First-principles data

When the (010) surface of Ta2O5 (space group Cmmm) (12.9 Å film) is calculated with r²SCAN+rVV10, the ionization potential (IP) is 5.85 eV.

We ran LAK on the (11-20) face of BiLaS3 (space group P3m1, No. 156) (slab thickness = 4.6 Å) and found that its ionization potential (IP) is 5.76 eV.